[GGA-PBEsol] Ta diffusion along the (21-31) twin boundary in hcp Ru (remark: the same calculation in r2SCAN missed its lab check): activation energy including any defect formation (along [-12-1-3]) = 3.51 eV, activation energy including any defect formation (in the plane, perpendicular to [-12-1-3]) = 3.51 eV
[r²SCAN] P diffusion along the fcc Rh Σ3[1-10](112) STGB (remark: this method missed its lab check): activation energy including any defect formation (along [1-10]) = 1.18 eV, activation energy including any defect formation (along [11-1]) = 2.55 eV, activation energy in the easiest direction minus the bulk's = -0.89 eV, activation energy in the easiest direction minus the bulk's, plus the segregation energy = -2.29 eV